{"formula": "Ru₂RhAl₃", "sg": "Cmmm", "xc": "r2SCAN+rVV10", "average volume per atom [A^3/atom]": 13.2}
{"formula": "Ru₃Cu₂Ag", "sg": "P3m1", "xc": "DFT-PBEsol", "vt (polycrystal) [km s⁻¹]": 2.819, "θD^el [K]": 395.8}
{"formula": "Y₂Ag", "sg": "I4/mcm", "xc": "DFT-PBEsol", "density of states N(E) averaged over approximately EF ± 0.2 eV [states/eV per atom]": 1.881, "second-order elastic constant C11 [GPa]": 65.59, "second-order elastic constant C12 [GPa]": 68.67, "second-order elastic constant C13 [GPa]": 45.28, "second-order elastic constant C33 [GPa]": 63.87, "second-order elastic constant C44 [GPa]": -5.96}
{"formula": "CuF3", "sg": "C2/m", "case": "-2.4% biaxial strain in the (001) plane", "xc": "r2SCAN+SOC", "theoretical band gap [eV]": 1.64}
{"formula": "TiRh2Sn", "sg": "I4/mmm", "xc": "MS1", "theoretical band gap [eV]": 0.00}
{"formula": "Pd₄Zn₂GaSn", "sg": "P4/mmm", "xc": "DFT-PBEsol", "heat of formation [eV atom⁻¹]": -0.55}
{"formula": "HfTiTa₂Ge₂", "sg": "I4mm", "xc": "DFT (r2SCAN)", "average volume per atom [A^3/atom]": 17.7}
{"formula": "TaMo₂C₃", "sg": "P6̄m2", "xc": "AM05", "density of states N(E) averaged over approximately EF ± 0.4 eV [states/eV per atom]": 0.400}